DFT results

Task: estimate the r2SCAN+U result for Sm3FeO6 in Cmc2_1.
Answer: shortest Fe–O bond length 1.89 Å and shortest Sm–O bond length 2.27 Å

Task: estimate the r2SCAN+rVV10 result for AgAlSiTe4 in I-4.
Answer: shortest Si–Te bond length 2.53 Å, shortest Al–Te bond length 2.64 Å and shortest Ag–Te bond length 2.78 Å

Task: estimate the r2SCAN+U result for Mg2Mn3O8 in C2/m.
Answer: shortest Mn–O bond length 1.84 Å and shortest Mg–O bond length 2.03 Å

Q: What does r²SCAN give for GaOF in P4_12_12?
A: The shortest Ga–O bond length is 1.85 Å and the shortest Ga–F bond length is 1.97 Å.